Computed values

hexagonal La2O3 in P-3m1, Cu on La's site, net spin 0 μB at charge 0 and 1 μB at charge -1 by DD-r2SCAN (remark: it has rearranged away from the named sites) → transition level above valence band (0/-1) 1.84 eV, transition level below conduction band (0/-1) 4.19 eV
wurtzite AlN in P63mc, C on N's site next to C on N's site, charge 0, atom: C with 4 Al at 1.93 to 2.00 Å, part of the defect by r2SCAN → Bader charge of C (ground state) -2.33 e
hexagonal germanium dioxide, (Si(Ge) + Y(Ge)) complex, charge -1, C1 symmetry, local vibrational mode: the 6th highest of 7, in a phonon gap by r2SCAN (remark: the structure may be metastable in r2SCAN) → share of the mode's kinetic energy (on the defect's Si) 0.25, share of the mode's kinetic energy (on an O 1.64 Å from the defect's Si, the higher in share of 2 such) 0.21, share of the mode's kinetic energy (on an O 1.65 Å from the defect's Si) 0.17, share of the mode's kinetic energy (on an O 1.64 Å from the defect's Si, the lower in share of 2 such) 0.11, share of the mode's kinetic energy (on an O 1.58 Å from the defect's Si) 0.05, share of the mode's kinetic energy (on a nearby Y) 0.04
H-covered Si(001)-2×1, reaction Si(SiH3)4(g) + H* → Si(SiH3)3* + SiH4(g) (exchange with a surface group; the two bonds swap partners) at a surface Ge atom next to Ge, A = 2.36 nm² per surface cell by r2SCAN+rVV10 (remark: not checked against measurements) → reaction energy (from the separated reactants to the separated products) -0.65 eV
monoclinic ZrO2 in P21/c, N on O's site next to Y on Zr's site, charge -1, spin 1/2, on the O site with 4 Zr at a mean 2.21 Å, about C1 symmetry, nucleus: O with 2 Zr at 2.01 to 2.10 Å and 1 Y at 2.18 Å, 2.68 Å from the atom with the most spin by HSE06 (remark: this charge is never the stable one) → principal ¹⁷O hyperfine value (smallest in size) -2.74 MHz, principal ¹⁷O hyperfine value (middle in size) -2.89 MHz, principal ¹⁷O hyperfine value (largest in size) -17.2 MHz, core-polarization part of the isotropic ¹⁷O hyperfine coupling 3.71 MHz
amorphous GeSe2, one HCl molecule, at one cell's lowest site, centred 3.3 Å from the nearest atom of the undisturbed glass, closest contact H to Se 2.26 Å by r2SCAN+rVV10 (remark: not checked against measurements; a learned potential made the glass) → solution energy (from the free gas, negative if bound) -0.45 eV, zero-point correction to the solution energy 0.03 eV
zinc blende gallium arsenide, (Ga(As) + N(As)) complex, charge -1, spin 1/2, about C1 symmetry, nucleus: As with 4 Ga at 2.45 to 2.50 Å, 4.0 Å from the atom with the most spin by HSE06 (remark: the isotropic part lacks core polarization; in a test radical the isotropic part was over 25% off the all-electron value) → isotropic ⁷⁵As hyperfine coupling a 58.8 MHz, axial ⁷⁵As hyperfine coupling b (A∥ = a + 2b) 18.5 MHz
B1 magnesium oxide, (Ga(Mg) + H(i)) complex, charge +1, spin 1/2, about C4v symmetry, nucleus: Ga with 1 H at 1.70 Å and 5 O at 1.85 to 2.12 Å, part of the defect, 1.7 Å from the atom with the most spin by r2SCAN on HSE06 geometries (remark: this charge is never the stable one) → quadrupole coupling eQVzz/h of ⁶⁹Ga -48.9 MHz, net spin on the atom (in its Voronoi cell) 0.204 electrons
H diffusing outward at the Ni(111) surface in the ferromagnetic state, adsorbed hydrogen at 10.5 atoms per nm² (5 per cell), only the most loosely bound atom below the surface, moving from its most favorable site between 2.15 and 4.3 Å deep to the most favorable one at most 2.15 Å deep by r2SCAN+rVV10 on rescaled rev-vdW-DF2 geometries (remark: not checked against measurements) → overall barrier (without zero-point energy) 0.46 eV
HCOOH* → COOH* + H* on Ru(0001) at a MeCp precoverage of 1.9 nm⁻², in-plane cell area 1.59 nm² by rev-vdW-DF2 → C-H distance in the transition state (breaking bond) 1.38 Å, magnitude of the transition state's imaginary frequency (rigid slab) 448 cm-1, net Bader charge on the adsorbate in the transition state -0.64 e, zero-point correction to the forward barrier -0.12 eV
CCHNH2 adsorbed on Co/Si-terminated CoSi2(110) by r2SCAN+rVV10//rev-vdW-DF2 (remark: the same calculation in rev-vdW-DF2 missed its lab check) → formation energy (against CH4(g), NH3(g) and H2(g)) 2.79 eV
aqueous half-reaction [VOF(OH)2] + H2O + e⁻ ⇌ [VOF(OH)2(H2O)]⁻ by ωB97M-V/SMD//B3LYP-D4 with no outer waters and a literature proton hydration energy (remark: this method missed its lab check; the method's mean absolute error on like measurements is 0.49 V) → standard reduction potential vs SHE 0.56 V
clean Ge(001)-2×1, reaction AsCl3(g) → AsCl2* + Cl* (dissociative adsorption; the two halves go to the two atoms of one dimer) at whichever two nearby dimer atoms give the lowest path (bare Ge and bare Ge), 2.56 nm² cell by transition-state theory on RPBE//r2SCAN+rVV10 (remark: r2SCAN+rVV10 missed its lab check on barriers) → log10 of the rate of crossing the barrier in s⁻¹ (from the gas at 1 Torr, per free site, 300 °C) -1.5, log10 of the rate of crossing the barrier in s⁻¹ (from the gas at 1 Torr, per free site, 400 °C) -1.2, log10 of the rate of crossing the barrier in s⁻¹ (from the gas at 1 Torr, per free site, 500 °C) -0.9
α-cristobalite SiO2(101) with a single-silanol density of 4.9 nm⁻², band of the Si-O stretch of OH bonded to Si (the higher in wavenumber of 2 such; one mode per cell) at the reacting site after the step Mg-O-H* + Hf(NMe2)4 → Mg-O-Hf(NMe2)3* + HNMe2 (earlier: MgCp2 binds at O-H and loses Cp as CpH, then H2O replaces the grafted group's Cp with OH, releasing CpH), in-plane cell area of 1.6 nm² by rev-vdW-DF2 (remark: not checked against measurements; the product may have lower forms) → infrared intensity (per cell, field normal to the surface) 75 km/mol
ferroelectric orthorhombic hafnium oxide, (Zr(Hf) + Zr(Hf)) complex, charge -1, spin 1/2, about C1 symmetry, nucleus: O with 1 Hf at 2.03 Å and 2 Zr at 2.08 to 2.12 Å, 2.12 Å from the atom with the most spin by HSE06 (remark: the electron may be partly the host's own) → isotropic ¹⁷O hyperfine coupling a 4.65 MHz, axial ¹⁷O hyperfine coupling b (A∥ = a + 2b) -1.63 MHz, quadrupole coupling eQVzz/h of ¹⁷O 1.40 MHz, field-gradient asymmetry η 0.20, net spin on the atom (in its Voronoi cell) 0.034 electrons, net s spin on the atom (in its PAW sphere) -0.001 electrons
Si dangling bond with three C neighbors and an added O atom near the polar 4H-SiC/SiO2 interface in model 3, interface 1 (SiO2 on the silicon face, (0001), of 4H-SiC), 0.7 Å into the 4H-SiC by HISS (remark: one site in one model; a lower structure may be missing; the same calculation in HSE06 missed its lab check) → transition level above valence band of 4H-SiC (0/-1) 1.19 eV
polar orthorhombic Hf0.5Zr0.5O2 (space group 29) with cation-site Zn at 3.12% and compensating O vacancies on 1.56% of the O sublattice, (111) film, 0% biaxial strain, one Zr16Hf15ZnO63 SQS, lowest-barrier unconstrained switching path found, 32 f.u. by r2SCAN+rVV10 (remark: not checked against measurements) → switching barrier 39.9 meV per formula unit
dissociation step *Al(CH3)2F → *Al(CH3)F + *CH3 on the (111) facet of Pt by optB88-vdW//rev-vdW-DF2 (remark: the same calculation in rev-vdW-DF2 missed its lab check; a bond is so stretched that an adsorbate may be little more than its pieces; further bonds break past the saddle) → activation barrier from the adsorbed reactant 0.05 eV
(110) facet of MgF2, ligand transfer F* + GeCl4 → Cl* + GeFCl3, which hands Cl to a top Mg atom (originally bonded to 5 F), surface area of 1.58 nm² per cell by rev-vdW-DF2//r2SCAN+rVV10 (remark: r2SCAN+rVV10 missed its lab check on barriers; the products lie above the transition state; the saddle covers only part of the step) → activation barrier (from the adsorbed state) 0.48 eV, transition-state energy (relative to the separated reactants) -0.12 eV
amorphous mixed oxide of indium, gallium and zinc in the atomic proportions 1:3:6, Ga atom (with a share of the trapped electrons; neighbours O at 1.91, 1.92 and 1.96 Å; nearest metal Zn at 2.49 Å; 1.54 Å from the defect) at an O vacancy with one H 2.9 Å away (charge -1; as H on metal; the missing O was bonded to 1 Ga and 2 Zn; the metals nearest to the vacant site are Ga at 1.5 Å, Zn at 1.7 Å, Zn at 1.8 Å, Zn at 2.7 Å and Ga at 3.3 Å) by LAK ΔSCF on r2SCAN geometries (remark: not checked against measurements; a learned potential made the glass; metals trap two of the electrons, and in HSE06 such forms are almost never as stable as charge +1; without the cell's charged background, about 0.2 eV higher per unit of positive charge) → core-level Ga 2p binding-energy shift (relative to its element's mean in the defect-free film) -0.45 eV
VC (vanadium carbide) in No. 225, boron trapped by the vanadium vacancy by r2SCAN+rVV10 on rescaled r2SCAN geometries (remark: not checked against measurements; run without spin, though r2SCAN would give the crystal moments; the lone vacancy reconstructs, with host C displaced off the lattice sites) → log10 of the vacancies per host atom needed to trap half of the B (100 °C) -37.6, log10 of the vacancies per host atom needed to trap half of the B (400 °C) -21.0, log10 of the vacancies per host atom needed to trap half of the B (800 °C) -13.4
Co_1 on Nb(100) by RPBE (remark: the same calculation in r2SCAN+rVV10 missed its lab check on barriers) → hopping diffusion barrier in the easiest direction 1.060 eV, barrier for exchange with a surface atom 1.386 eV
a-In-Ga-O (cation ratio In:Ga = 3:1), In atom (bonded to 6 O; 3.86 Å from the defect) at interstitial H (charge -1; as H on metal; nearest metals In at 1.8 Å, In at 2.0 Å, Ga at 2.9 Å, In at 3.1 Å and In at 3.3 Å) by r2SCAN (remark: such values missed their lab check, which had only other elements; a learned potential made the glass; usually not the lowest form at this charge) → quadrupole coupling C_Q of ¹¹⁵In -142 MHz, field-gradient asymmetry η 0.83
amorphous Ta2O5 with 4.7 OH groups/nm², C atom (in C3H7AlO; bonded to H, O and 2 C) of the adsorbed product of the step O-H* + O-AlMe(OiPr)* → (O)2Al(OiPr)* + CH4 (earlier: AlMe2(OiPr) monomer binds at O-H and loses Me as CH4), areal coverage of 0.79 per square nanometer by PBEsol ΔSCF on r2SCAN+rVV10 geometries (remark: its lab check passed, but had no case like this; one small patch, and a learned potential made the glass; the surface is metastable, as it has a lower form; the product may have lower forms) → core-level C 1s binding energy (from the vacuum level of the adsorbate-free surface, calibrated to one measured line) 291.13 eV
(01-12) facet of InF3, ligand transfer F* + SiCl4 → Cl* + SiFCl3, which hands Cl to a top In atom (originally bonded to 6 F; already with 1 Cl in place of as many F), surface area of 1.17 nm² per cell by HSE06-D3(BJ)//r2SCAN+rVV10 (remark: not checked against measurements; other bonds change too; the product has a lower form) → reaction energy (from the separated reactants to the separated products) 0.00 eV, desorption energy of the gaseous product 0.88 eV
polar orthorhombic HfO2 (space group 29) with cation-site Sc at 6.25% and compensating O vacancies on 1.56% of the O sublattice, (111) film with εxx = εyy = +2% in the film plane, one Hf30Sc2O63 SQS supercell, homogeneous reversal via space group Pbcm, O atoms traversing the cation planes by PBEsol (remark: not checked against measurements) → switching barrier 173.9 meV per formula unit, energy of the reversed state relative to the start, with the dopants left in place -3.7 meV per formula unit, spontaneous polarization (half the charge switched along c) 70.1 μC/cm²
reaction Ni(Me-amd)2* → Ni(CH3NC(CH3)NCH2)(Me-amd)* + H* on Ni/Si-terminated NiSi(111) precovered with 3.9 I per nm², 1.54 nm² cell, Me-amd: N,N'-dimethylacetamidinate by r2SCAN+rVV10//rev-vdW-DF2 (remark: the same calculation in rev-vdW-DF2 missed its lab check on clean surfaces' barriers; the surface itself rearranges; the layer rearranges into a higher form than its reference, and a lower one may exist; an adsorbed state may be short-lived; it may split as it lands; the barrier may be far too high, as the path may not begin at the reactant's lowest pose) → activation barrier from the adsorbed reactant 1.24 eV
crystalline Si3Ge (P-4m2) with 7.5×10²⁰ cm⁻³ of Tl impurities at 6.25% Ge-site occupancy, ordered alloy supercell, periodic charge-neutral doping, pristine r2SCAN lattice constants, SOC not included by TASK on r2SCAN geometries (remark: not checked against measurements) → shift on doping of the lowest level into which the valence band edge splits -0.912 eV, spectral weight of the lowest level into which the valence band edge splits 10 %, shift on doping of the second-lowest level into which the valence band edge splits 0.205 eV, spectral weight of the second-lowest level into which the valence band edge splits 88 %
bilayer of HfSSe (S-Hf-Se from the bottom) sliding from AbC AcB to AbC BaC stacking, stacking notation starts at the bottom, capitals mark anions by LDA (remark: not checked against measurements; the LDA lacks long-range dispersion) → interlayer binding energy (in AbC BaC stacking) 11.15 meV/Å²
N vacancy near the interface of pseudomorphic Al0.5Ga0.5N on GaN(0001), 4.2 Å into the GaN from interface 1 (Ga-face (0001) GaN against Al0.5Ga0.5N), site bonded to 4 Ga by r2SCAN (remark: one site in one model; shallow levels aren't counted) → stable charge across the gap of GaN 1 e
SiF3N(CH3)2–TiSi2(131) adsorption system (Strukturbericht C54 substrate, Si/Ti termination, Miller indices in the a < b < c setting) by r2SCAN+rVV10//rev-vdW-DF2 (remark: the same calculation in rev-vdW-DF2 missed its lab check on binding energies) → harmonic free energy of adsorption at 10 Pa (200 °C) 0.15 eV
diamond cubic silicon in No. 227, (Ga(Si) + Cr(i)) complex, charge +1, spin 2, about Cs symmetry, nucleus: Si with 3 Si at 2.35 to 2.38 Å, 1 Ga at 2.53 Å and 1 Cr at 2.66 Å, 2.66 Å from the atom with the most spin, mean of 2 alike by r2SCAN on HSE06 geometries (remark: the isotropic part lacks core polarization) → isotropic ²⁹Si hyperfine coupling a 6.61 MHz, axial ²⁹Si hyperfine coupling b (A∥ = a + 2b) 2.37 MHz